Simulation summary

TPSS run on BaPdO3 in P63/mmc finished: electron effective mass m* = 1.06 m0
r2SCAN meta-GGA run on H4MnO2Cl2 in C2/m, No. 12 (remark: not the ground state; doubtful) finished: electron effective mass m* = 2.04 m0
HSE06 hybrid DFT run on SnPbCd2Br4I4 in P-1, No. 2 finished: electron effective mass m* = 0.36 m0
HSE06 hybrid DFT run on Ba4PBiO in I4mm, No. 107 finished: electron effective mass m* = 0.26 m0
DFT (PBEsol) run on lead scandium bismuth oxide Pb2ScBiO6 in Fm-3m, No. 225 finished: electron effective mass m* = 0.41 m0
r2SCAN meta-GGA run on tin lanthanum tantalum oxide Sn2LaTaO6 in R-3, No. 148 finished: electron effective mass m* = 0.50 m0
HSE06 hybrid DFT run on SbNO in I2_12_12_1, No. 24, -4.5% uniaxial deformation along [001] finished: electron effective mass m* = 0.45 m0
r2SCAN meta-GGA run on ordered GaP0.875Sb0.125 in I-42m, No. 121, (001) biaxial strain, ε = +0.8% finished: electron effective mass m* = 0.35 m0
r2SCAN+rVV10 run on Sr4Sn3O10 in I4/mmm, +1.6% biaxial strain in the (100) plane finished: electron effective mass m* = 0.31 m0
r2SCAN meta-GGA run on ordered CsPbI0.75Cl2.25 in Pm, No. 6 finished: electron effective mass m* = 0.90 m0
GLLB-SC run on Sr2AsBr in R-3m, No. 166 finished: electron effective mass m* = 0.50 m0
r2SCAN meta-GGA run on strontium thallium aluminum selenide SrTlAlSe4 in P4/nbm, No. 125 finished: electron effective mass m* = 0.19 m0